Simulation summary

Calculations on Sn$_{2}$RbKO$_{3}$ (R$\bar{3}$m, no. 166) with MACE-MPA-0+D3(BJ) (machine-learned potential) (remark: doubtful: the cell and its end members may not have kept one structure) yield a Rb$_{2}$Sn$_{2}$O$_{3}$–K$_{2}$Sn$_{2}$O$_{3}$ mixing energy (R$\bar{3}$m endmembers as reference) of 2.135 meV per atom.